Within HSE06@PBE, the (001) surface of GeSi2 (C2/c) (9.7 Å film, hydrogen-capped) is found to have an electron affinity of 3.5 eV.